Ga3AlSb4 [No. 38], uniaxial strain ε = +2.4% along [001] by HSE06 (remark: without LO-TO splitting) → ω_max(Γ) 325 cm^-1
RbInC2O6 [No. 148] by r²SCAN (remark: without LO-TO splitting) → ω_max(Γ) 1414 cm^-1
Fe2NiPb [No. 216] by r²SCAN (remark: without LO-TO splitting) → ω_max(Γ) 216 cm^-1
Sc2GaAlN4 [No. 123] by r²SCAN (remark: without LO-TO splitting) → ω_max(Γ) 752 cm^-1
PdAuIn2 [No. 164], (0001) biaxial strain, ε = +1.5% by PET-OMat-S (machine-learned potential) (remark: without LO-TO splitting) → ω_max(Γ) 173 cm^-1
Ca2SCl2 [No. 166] by PET-OMat-S+D3(BJ) (machine-learned potential) (remark: without LO-TO splitting) → ω_max(Γ) 293 cm^-1
InGa2AlAs4 [No. 121] by BEEF-vdW (remark: without LO-TO splitting) → ω_max(Γ) 347 cm^-1
LaInF6 [No. 225] by PBEsol (remark: without LO-TO splitting) → ω_max(Γ) 580 cm^-1
LaScCu2 [No. 123] by r²SCAN (remark: without LO-TO splitting) → ω_max(Γ) 200 cm^-1
Mo2CSi [No. 25] by PBEsol (remark: without LO-TO splitting) → ω_max(Γ) 565 cm^-1
LaSc2In3N6 [No. 156] by r²SCAN (remark: without LO-TO splitting) → ω_max(Γ) 592 cm^-1
Sc2S3 (discandium trisulfide) [No. 71], lattice fixed to that of Sc2Se3 by PET-OMAD-S (machine-learned potential) (remark: without LO-TO splitting) → ω_max(Γ) 296 cm^-1
LaCu2BiO2Se2 [No. 99], (100) biaxial strain, ε = +0.5% by HSE06 (remark: without LO-TO splitting) → ω_max(Γ) 440 cm^-1
Hf2NbBi [No. 123] by HISS (remark: without LO-TO splitting) → ω_max(Γ) 207 cm^-1
Ta2GaC [R3m] by HSE06 (remark: without LO-TO splitting) → ω_max(Γ) 687 cm^-1
CsLaTl2I6 [No. 146], lattice fixed to that of RbLaTl2I6 by HSE06 (remark: without LO-TO splitting) → ω_max(Γ) 127 cm^-1